First-principles data

Task: estimate the DFT (PBE) result for In₂Ga₅P₅As₂ [R3m, #160].
Answer: bulk modulus 66 GPa

Task: estimate the PET-OMat-S (machine-learned potential) result for HfTa₂WO₈ [P-1, #2] (remark: doubtful: it relaxed to a cell whose proportions differ from the given one's by over 8%).
Answer: bulk modulus 206 GPa

Q: What does DFT (PBEsol) give for HfThSi₂O₈ [I-4m2, #119]?
A: The bulk modulus is 197 GPa.

Q: What does DFT (PBE) give for PtAuMg₆ [P-6m2, #187]?
A: The bulk modulus is 66 GPa.

Q: What does SevenNet-0+D3(BJ) (machine-learned potential) give for ordered Sb₂S₁.₅Se₁.₅ [Pmn2₁, #31]?
A: The bulk modulus is 25 GPa.

Task: estimate the MACE-MPA-0 (machine-learned potential) result for Fe₃Co₁₀Ni [P3m1, #156].
Answer: bulk modulus 159 GPa

Task: estimate the DFT (PBEsol) result for Ti2VCN2 [P3m1].
Answer: bulk modulus 303 GPa

Task: estimate the PET-OMat-S (machine-learned potential) result for ordered Zr₀.₅Ti₀.₅Ni₄As₂ [Cmmm, #65].
Answer: bulk modulus 170 GPa

Q: What does SevenNet-0+D3(BJ) (machine-learned potential) give for InGaAl4N6 [Pm]?
A: The bulk modulus is 192 GPa.

Task: estimate the SevenNet-0 (machine-learned potential) result for BePdF6 [R-3].
Answer: bulk modulus 51 GPa

Q: What does PET-OMat-S (machine-learned potential) give for Ta3NbAsP3 [Cm]?
A: The bulk modulus is 195 GPa.

Q: What does MACE-MPA-0 (machine-learned potential) give for Ce₃ZrO₈ [Pm-3m, #221]?
A: The bulk modulus is 188 GPa.